Computed values

Task: estimate the r2SCAN result for the (210) face of Sc2MgO4 (space group Fd-3m, #227).
Answer: E_surf 1.65 J/m²

Task: estimate the r2SCAN+rVV10 result for the (10-11) face of Na6Cd2O8 (space group P-6m2, #187) (remark: perhaps lowered by a distortion).
Answer: E_surf 0.96 J/m²

Q: What does r2SCAN+rVV10 give for the (11-1) surface of HgCdO2 (space group P21/c)?
A: The E_surf is 0.75 J/m².

Q: What does r2SCAN give for the (10-12) face of ReTaBaNaO6 (space group P63mc, #186) (remark: may be polar)?
A: The E_surf is 1.30 J/m².